compound  case  functional  remark  result
In-Ga-Zn oxide (amorphous, 1:1:4 metal atomic ratio)  O atom (neighbours Ga at 1.82 Å (which has 3 O), Ga at 1.89 Å (4 O), Zn at 2.03 Å (5 O); 2.74 Å from the defect) at an O vacancy (charge +1; the missing O was bonded to 1 In, 1 Ga and 1 Zn; nearest metals Ga at 1.7 Å, In at 2.1 Å, Zn at 2.4 Å, In at 3.5 Å and In at 3.5 Å)  LAK on r²SCAN geometries  a learned potential made the glass; it may ionize in a larger cell; this form is never the stable one in HSE06  s-like net spin within the atom's PAW radius 0.010 electrons; p-projected spin density integrated over the atomic PAW sphere 0.058 electrons
amorphous In-Ga-Zn oxide (In:Ga:Zn = 1:1:2)  H atom (neighbours Ga at 1.61 Å (which has 3 O), Ga at 1.79 Å (4 O); nearest O at 2.48 and 2.49 Å) at an O vacancy holding one H (charge 0; as H on metal; the missing O was bonded to 2 Ga and 1 Zn; nearest metals In at 1.9 Å, Zn at 2.2 Å, Ga at 2.7 Å, In at 3.0 Å and Ga at 3.1 Å)  DFT (r2SCAN)  a learned potential made the glass; it may ionize in a larger cell; this form is never the stable one in HSE06  s-like net spin within the atom's PAW radius 0.001 electrons
In2O3 in the amorphous phase  O atom (neighbours In at 2.12 Å (which has 5 O), In at 2.15 Å (5 O), In at 2.15 Å (4 O), In at 2.52 Å (6 O); 2.73 Å from the defect) at an O vacancy (charge +1; the missing O was bonded to 3 In; nearest metals In at 1.9 Å, In at 2.0 Å, In at 2.9 Å, In at 3.6 Å and In at 3.7 Å)  DFT (r2SCAN)  a learned potential made the glass; it may ionize in a larger cell; this form is never the stable one in HSE06  s-like net spin within the atom's PAW radius 0.007 electrons; p-projected spin density integrated over the atomic PAW sphere 0.039 electrons
gallium zinc oxide (amorphous, 1 Ga per 2 Zn)  O atom (neighbours Zn at 1.98 Å (which has 4 O), Ga at 2.00 Å (3 O), Zn at 2.06 Å (4 O), Zn at 2.31 Å (4 O); 4.35 Å from the defect) at an O vacancy holding one H (charge 0; as H on metal; the missing O was bonded to 1 Ga and 3 Zn; nearest metals Zn at 1.7 Å, Zn at 1.9 Å, Zn at 2.3 Å, Ga at 2.7 Å and Zn at 3.3 Å)  LAK on r²SCAN geometries  a learned potential made the glass; this form is never the stable one in HSE06  s-like net spin within the atom's PAW radius 0.016 electrons; p-projected spin density integrated over the atomic PAW sphere 0.094 electrons